{"formula": "Ba3Al2P4", "sg": "C2/c", "xc": "r2SCAN+rVV10", "bulk modulus [GPa]": 50}
{"formula": "Ba3Y2O6", "sg": "I4/mmm", "xc": "DFT-r2SCAN", "bulk modulus [GPa]": 91}
{"formula": "BiNiVO5", "sg": "P-1", "xc": "r2SCAN+U", "bulk modulus [GPa]": 68}
{"formula": "Ce2NdNi9", "sg": "R-3m", "xc": "DFT-r2SCAN", "bulk modulus [GPa]": 145}